Calculations on cubic MgZrF6 with HSEsol yield a computed band-gap energy of 9.29 eV. With r²SCAN+U, we obtain for ZnV3O8 (space group Ima2) a computed band-gap energy of 1.62 eV.